Computed values

wolframite-type InVO₄ (P2/c)
functional: HSE06
computed lowest direct band-gap energy E_dir: 3.039 eV

Cs2Be2BrCl5 (Cm)
functional: PBEsol
me*: 0.39 m_e

TaVPt₂Al₂ (P4̄m2)
functional: MACE-MPA-0 (machine-learned potential)
bulk modulus K: 147 GPa

In2Al2PSb3 (R3m)
functional: PET-OMat-S (machine-learned potential)
ΔEf: -0.14 eV/atom

NaZrPO5 (C2/c)
functional: r2SCAN
remark: doubtful
directionally averaged hole effective mass (harmonic mean): 0.864 m_e

YInCO (R3̄m)
functional: PBEsol
min. optical phonon freq. at Γ (imag. as negative): 64.27 cm⁻¹

BaNiSn2 (R-3m), on the lattice of BaPdSn2
functional: PBEsol
bulk resistivity at room temperature: 25.1 uOhm cm

PdNiGaAl (P4mm)
functional: PBEsol
ΔEf: -0.64 eV/atom

Na4GaI3Cl2 (Cm)
functional: PBEsol
static k value: 11.6

Ta₂WVP₄ (P6̄m2)
functional: PBEsol
average DOS within approximately ±0.2 eV of the Fermi level: 0.355 states/eV per atom
VRH shear modulus G: 138.1 GPa
Young's modulus (Voigt–Reuss–Hill average): 341.9 GPa
c11: 323.4 GPa
c12: 112.5 GPa
c13: 173.2 GPa

TiVWN₃ (P6̄)
functional: MACE-MPA-0 (machine-learned potential)
ΔEf: -0.95 eV/atom

In₂PBi (I4̄2d)
functional: LDA
ΔEf: -0.08 eV/atom

K₂BaMgP₂ (P4̄m2)
functional: GW (G₀W₀@HSE06)
computed energy band gap: 1.17 eV

zinc blende BeSe (F4̄3m)
functional: DSH
computed lowest direct band-gap energy E_dir: 6.009 eV
experiment: smallest direct gap 5.5 eV (zincblende, direct gap at zone centre)

KLa₂FeO₆ (R3̄)
functional: MACE-MPA-0 (machine-learned potential)
c11: 103.9 GPa
c12: 35.37 GPa
c13: -0.99 GPa
c33: 75.62 GPa
c44: 6.02 GPa

SrPdSb (P-6m2)
functional: PBEsol
average DOS within approximately ±0.2 eV of the Fermi level: 0.510 states/eV per atom
⟨vF⟩: 5.864 10⁵ m/s
Drude ħω_p (rms average over x, y and z): 4.637 eV
ωp (basal plane): 5.158 eV
ωp ∥ c: 3.360 eV
bulk resistivity × MFP, directional mean: 15.70 10⁻¹⁶ Ω m²

Ag₃TaSe₂Te₂ (Cmm2)
functional: r2SCAN
bulk modulus K: 21 GPa

LaNi2Ga5 (Immm)
functional: SevenNet-l3i5 (machine-learned potential)
volume: 17.1 Å^3/atom

Ta7Pt (I4/mmm)
functional: MACE-MPA-0 (machine-learned potential)
c44: 76.86 GPa
νH: 0.378
aggregate compressional wave velocity VP: 4.385 km/s
transverse acoustic velocity vT in polycrystalline form: 1.942 km/s
Debye characteristic temperature from elastic data: 250.0 K

Ru₇Al (Fm3̄m)
functional: GFN1-xTB (tight binding)
min. optical phonon freq. at Γ (imag. as negative): 41.31 cm⁻¹

CsNa₂Bi (Pmmn), at 1.5 GPa
functional: HSE06
remark: doubtful: the result may have an error that comes from the set-up or the analysis; without LO-TO splitting
maximum zone-center phonon frequency (no LO-TO splitting): 135 cm⁻¹

LiZrRhSn (F4̄3m), -2.25% biaxial strain in the (001) plane
functional: r2SCAN
E_strain: 11.43 meV per atom
direction-averaged in-plane stress σip (positive for tension): -4.693 GPa

IrRhZnSn (F4̄3m), on the lattice of IrRhZnGa
functional: HSE06
average DOS within approximately ±0.2 eV of the Fermi level: 0.293 states/eV per atom
⟨vF⟩: 5.853 10⁵ m/s

MgCd₃Te₃S (Cm)
functional: r2SCAN
a: 8.996 Å
length of lattice vector b: 8.990 Å
c-axis lattice parameter: 7.762 Å
ρ: 5.035 g/cm^3
mean nearest-neighbor separation: 2.633 Å
β angle of the conventional unit cell: 125.3 °